Simulation summary

crystal & space group & system & theory & result \\
\hline
RuCoNiSi6 & No. 156 & - & RPBE & DOS near E_F (about ±0.2 eV) 0.368 states/eV per atom \\
VOCl & - & isolated sheet, biaxial strain ε_∥ = -2.4% & GGA-PBEsol & DOS near E_F (about ±0.2 eV) 0.974 states/eV per atom; spin polarisation of the electronic states near the Fermi level 100 %; largest on-site spin moment 1.853 μ_B; energy difference ΔE with respect to the unstrained lattice 11.25 meV/atom; mean in-plane stress (σ_xx + σ_yy)/2 (negative in compression) -2.496 N/m \\
InAl5N6 & No. 8 & +2.4% biaxial strain parallel to (100) & HSE06@PBE & calculated lowest direct bandgap 3.823 eV \\
PbCrSi & No. 5 & - & GGA-PBEsol & a 4.762 Å; unit-cell edge length b 11.08 Å; unit cell dimension c 6.469 Å; density ρ 8.531 g cm⁻³; ⟨d_NN⟩ 2.569 Å; lattice parameter β (conventional cell) 100.5 ° \\